Computed values

formula	symmetry	method	result
TlInW<sub>2</sub>O<sub>8</sub>	C2/c	r2SCAN	nearest-neighbour W–O distance 1.79 Å; nearest-neighbour In–O distance 2.17 Å; nearest-neighbour Tl–O distance 2.76 Å
CdSb<sub>2</sub>	P-3m1	r2SCAN+rVV10	distance between nearest antimony atoms 2.99 Å; nearest-neighbour Cd–Sb distance 3.05 Å
HfZr<sub>3</sub>Sn<sub>2</sub>C<sub>2</sub>	P3m1	r2SCAN	nearest-neighbour Hf–C distance 2.28 Å; nearest-neighbour Zr–C distance 2.31 Å; nearest-neighbour Hf–Sn distance 3.07 Å; nearest-neighbour Zr–Sn distance 3.10 Å
PrPt3B	P4mm	r2SCAN	nearest-neighbour Pt–B distance 2.10 Å; nearest-neighbour Pr–Pt distance 2.91 Å